| Compound | System | Theory | Remark | Result |
|---|---|---|---|---|
| AlN(0001) with 3/4 ML of F (1 ML = one per top-layer Al atom) | Cl atom (bonded to Si, and to Al of the surface) of intact adsorbed SiMe3Cl, coverage 1.00 per nm² | r²SCAN+rVV10 | the slab has an unscreened polarization field; at best metastable, as a reacted form is lower; a bond of the surface opens | chlorine–silicon bond length 2.15 Å; d(Cl–Al_surf) 2.33 Å; vertical position with respect to the top non-H surface atom prior to adsorption 0.5 Å |
| bare Co(0001) slab | Cl atom (in Cl3Si; bonded to Si, and to Co of the surface; one of 2 alike) of the adsorbed product of the step SiCl4 → SiCl3* + Cl*, coverage 1.19 per nm² | r²SCAN+rVV10 | the product may have lower forms | chlorine–silicon bond length 2.16 Å; d(Cl–Co_surf) 2.52 Å; vertical position with respect to the top non-H surface atom prior to adsorption 2.6 Å |